DFT results

* monoclinic Al7BN8 in Cm, As-on-Al substitution, an ordered alloy, on the 4b site with 4 N neighbours at a mean 1.90 Å: DD-RSH-CAM (remark: this charge state isn't settled) nearest-neighbour As–N distance, charge state +2 1.74 angstrom, off-centre displacement of the As atom at charge +2 0.13 angstrom, nearest-neighbour As–N distance, charge state 0 1.90 angstrom, off-centre displacement of the As atom at charge 0 0.29 angstrom, nearest-neighbour As–N distance, charge state -2 1.99 angstrom, off-centre displacement of the As atom at charge -2 0.50 angstrom
* hydroxylated monoclinic HfO2(-111), with 2.3 terminal OH and 2.3 bridging OH per nm², N atom (bonded to 2 C and Zr, and to Hf of the surface) of intact adsorbed ZrCp(NMe2)3, coverage 0.76 per nm²: HSE06 ΔSCF on r²SCAN+rVV10 geometries (remark: its lab check passed, but had no case like this) EB(N 1s) (adsorbate-free surface E_vac = 0, calibrated to one experimental line) 403.20 eV
* non-crystalline Si3N4 with 4.3 surface NH2 and 4.3 surface NH per square nanometer, reaction N-H* + HfCp2Cl2 → N-Hf(C5H5)2Cl* + HCl (HfCp2Cl2 = dichlorobis(cyclopentadienyl)hafnium) at a full inhibitor layer of acetylacetone (enol) (bound by Hacac + NH2* → C5H7O2* + NH3; 3.4 per nm²), less one molecule per cell,, 1.16 nm² cell: rev-vdW-DF2//r²SCAN+rVV10 (remark: not checked against measurements; from a constrained structure, not a true saddle; its edge-sharing tetrahedra may be unusually reactive; one patch of a glass that a learned potential made; the products lie above the transition state; the slab has a lower form) ETS − E(separated reactants) 1.91 eV, change in transition-state energy on inhibition, inhibited minus uninhibited, most favourable site on each surface 1.86 eV
* Si(001)-(2×1)-H surface, reaction Si2H6(g) + H* → SiH3* + SiH4(g) (exchange with a surface group; the molecule's Si atom gives one of its own H atoms to the leaving group, and takes the surface's) at a surface Ge atom next to Si, 2.36 nm² cell: rev-vdW-DF2//r²SCAN+rVV10 (remark: not checked against measurements) adsorption energy of the reactant before it reacts (negative values mean binding) -0.35 eV, reaction energy after desorption of the gaseous product, relative to the separated reactants -0.44 eV, reaction energy to the adsorbed product state, referenced to the separated reactants, before desorption -0.60 eV, desorption energy of the gas-phase product 0.15 eV